Computed values

Crystal & Symmetry & Method & Result \\
\hline
rock-salt SnS & Fm-3m & r2SCAN & partial DOS of Sn 5s states at E$_F$ per eV and Sn atom 0.004; partial DOS of Sn 5p states at E$_F$ per eV and Sn atom 0.012; partial DOS of S 3p states at E$_F$ per eV and S atom 0.005 \\
tetragonal CH$_3$CeO$_7$S & P4$_3$ & r2SCAN+U & bulk modulus K 35 GPa \\